| Crystal | Space group | Case | Theory | Remark | Result | expt. |
|---|---|---|---|---|---|---|
| CsInBr2 (cesium indium bromide) | #166 | - | r2SCAN | - | formation energy -1.44 eV/atom | - |
| L12 MnNi3 | - | +1% uniaxial strain along [110] | PBEsol+DMFT | - | computed band gap 0.00 eV | unstrained MnNi3 (ordered fcc, Pm-3m): band gap 0 eV (metallic, no gap) |
| intermetallic TiRuNi2 | #123 | - | HSE06 | without LO-TO splitting | ω_max(Γ) 271 cm^-1 | - |
| 4H-carborundum | #186 | +4.5% shear strain between [0001] and [1-100] | HSE06 | - | lowest zone-center optical phonon frequency (negative if imaginary) 197.2 cm^-1 | - |
| intermetallic LaPtSn | #187 | -3.6% biaxial strain in the (11-20) plane | PET-MAD-S 1.6 (machine-learned potential) | without LO-TO splitting | ω_max(Γ) 179 cm^-1 | - |
| CdMgO2 (cadmium magnesium oxide) | #194 | - | HSE06 | - | computed band gap 0.62 eV | - |
| BeZnTe2 (beryllium zinc telluride) | #115 | - | HSE06 | - | computed band gap 2.55 eV | - |
| PbS (lead monosulfide) | #160 | - | HSE06 | - | computed band gap 2.11 eV | PbS (rock salt): band gap 0.4 eV (end member of PbS-SrS alloy series) |
| GeSi5 | #44 | on the lattice of SnSi5 | evGW0@PBEsol | - | computed minimum direct band gap 1.649 eV | - |
| B2Al4P5As | #156 | - | PBEsol | - | lowest zone-center optical phonon frequency (negative if imaginary) 55.38 cm^-1 | - |
| Ag2CuAsS4 | #121 | - | PBEsol | - | atomic volume 20.3 Å³ per atom | - |
| LaLu3O6 | Pmn21 | +1% biaxial strain in the (100) plane | PBEsol | without LO-TO splitting | ω_max(Γ) 582 cm^-1 | - |
| Cu2Ge (copper germanide) | #225 | - | LDA | without LO-TO splitting | ω_max(Γ) 236 cm^-1 | - |
| Y3BiO2S4 | Cm | - | LDA | - | average electron effective mass 0.50 m_e | - |
| ZnTl2SnAs4 (zinc thallium tin arsenide) | #121 | - | HSE06 | - | computed band gap 0.00 eV | - |
| intermetallic PdPt5 | #12 | - | AM05 | - | electronic density of states near the Fermi level (within about 0.2 eV) 1.865 states/eV per atom | - |
| intermetallic NiCo2Sn2 | #187 | - | r2SCAN | not the ground state | atomic volume 15.5 Å³ per atom | - |
| AlInO2 (aluminum indium oxide) | #107 | +2% uniaxial strain along [110], other dimensions held | r2SCAN | - | strain energy 5.384 meV/atom; uniaxial tensile stress (negative in compression) 5.664 GPa | - |
| CsNaHgF6 (cesium sodium mercury fluoride) | #156 | - | r2SCAN | doubtful: two programs disagree under PBEsol | lattice parameter c 5.505 Å; mean bond length between the Na site and its 12 nearest neighbours 2.970 Å | - |
| Cu2ZnCdV2O8 | #12 | - | LDA | doubtful | mh* (harmonic average over directions) 2.539 m_e | - |
| Ba2As2O7 | Imma | - | HSE06 | - | atomic volume 12.9 Å³ per atom | - |
| Sr2Fe2OS2Cl2 | #139 | +2% uniaxial strain along [001] | v2-sregTM | - | net spin moment 0.89 Bohr magnetons per atom | - |
| Cd4S2SeTe | P-4m2 | - | r2SCAN+D3(BJ)-ATM | - | atomic volume 28.2 Å³ per atom | - |
| Li2ZnScInSe4S | #8 | - | r2SCAN+D3(BJ) | - | average electron effective mass 0.45 m_e | - |
| Ga2AlNAs2 | #8 | - | LDA | - | electronic density of states near the Fermi level (within about 0.2 eV) 0.030 states/eV per atom | - |
| intermetallic Ti2ZrAl5 | #139 | - | PBEsol+DMFT | - | largest persistent d-electron local moment in the paramagnet 0.245 μ_B; instantaneous d-shell moment (maximum over sites) 1.653 μ_B; quasi-particle mass in units of the bare band mass 1.203 | - |
| Ba3Bi2O8 (barium bismuth oxide) | #166 | - | r2SCAN+D3(BJ) | - | computed band gap 1.91 eV | - |
| CsRbK4Te2H2 | #139 | - | r2SCAN | - | a-axis lattice constant 7.729 Å; lattice parameter c 11.21 Å; density ρ 3.133 g/cc; average nearest-neighbor distance ⟨dNN⟩ 2.970 Å; shortest bond length from Te to its first coordination sphere 3.865 Å; first-shell Te bond distance (max.) 3.915 Å | - |
| Mg3Zn2O5 (magnesium zinc oxide) | #166 | - | r2SCAN | - | mh* (harmonic average over directions) 1.128 m_e | - |
| POFCl2 | #14 | at 4 GPa | r2SCAN+D3(BJ) | without LO-TO splitting | ω_max(Γ) 1333 cm^-1 | - |
| Li4OI2 | #139 | - | PBEsol | - | bulk modulus 24 GPa | - |
| intermetallic Ti6InSn | #200 | - | r2SCAN | - | atomic volume 17.9 Å³ per atom | - |